Computed values

crystal  space group  case  experimental value  method  remark  result
intermetallic MnFe₄  I4/mmm  (001) biaxial strain, ε = -2%  -  MEAM (force field)  -  energy relative to the unstrained cell 4.151 meV/atom; mean in-plane stress, positive in tension -3.026 GPa
intermetallic PdNiPb  P4/nmm  -  -  PBEsol  -  density 12.21 g/cm³; mean distance to the nearest neighbour 2.671 Å; lattice constant a 3.978 Å; lattice constant c 6.402 Å; mean distance from the Pb site to its 9 nearest neighbours 2.776 Å
TiSiC₂  P3m1  under biaxial strain of +3% in the (0001) plane, other dimensions fixed  -  LDA  -  hole mass (harmonic mean over directions) 4.768 m_e
h-BN  P63/mmc  -4.5% biaxial strain in the (0001) plane, other dimensions held  -  rev-vdW-DF2  -  energy relative to the unstrained cell 137.8 meV/atom; mean in-plane stress, positive in tension -60.34 GPa
scandium aluminum nitride Sc₅AlN₆  P3m1  keeping the In₅AlN₆ lattice  -  PBEsol  -  electron effective mass 1.33 electron masses
bcc tantalum  -  at a pressure of 5 GPa  Ta (Im-3m) at ambient pressure: plasma energy = 6.2 eV  PBE  -  density of states within about 0.2 eV of the Fermi level 1.317 states/eV per atom; mean Fermi velocity 6.063 10⁵ m/s; Drude plasma energy (mean over directions) 8.983 eV; resistivity times mean free path, ρλ (mean over directions) 4.168 10⁻¹⁶ Ω m²
In₂PAs  I-42d  (100) biaxial strain, ε = +0.8%  -  HSE06  -  calculated band gap 0.63 eV
HfWCSn  R3m  -  -  MACE-MPA-0 (machine-learned potential)  without LO-TO splitting  highest zone-center phonon 410 cm⁻¹
manganese nickel gold antimonide Mn₂NiAuSb₂  R3m  (0001) biaxial strain, ε = -1%  -  PBE  -  magnetic moment 1.49 μB per atom
MgGePBi  R3m  -  -  PET-OMat-S (machine-learned potential)  -  volume 27.0 Å³ per atom
SrPbTa2O6  Fm-3m  -  -  SevenNet-l3i5 (machine-learned potential)  -  shear modulus (Hill average) 66.82 GPa; Young's modulus (Hill average) 178.5 GPa; highest zone-centre vibration of the computed cell 715.5 cm⁻¹; Poisson's ratio (Hill average) 0.336; longitudinal speed of sound in a polycrystal 5.426 km/s; transverse speed of sound in a polycrystal 2.696 km/s
lithium niobate  R-3  keeping the LiAsO₃ lattice  -  PBE  -  electron effective mass 1.40 electron masses